Computed values

Q: What does r²SCAN+rVV10 give for a surface F atom (bonded to Hf; accepting an H bond from F; 1.5 Å below the adsorbate-free surface's top heavy atom) beside intact adsorbed HF on amorphous HfO2 with 6.7 F per nm² (coverage 0.84 per nm²) (remark: one small patch, and a learned potential made the glass; the surface is metastable, as it has a lower form; at best metastable, as a reacted form is lower; a bond of the surface opens)?
A: The F–Hf bond length is 2.04 Å and the H···A hydrogen-bond length (accepted from F) is 1.29 Å.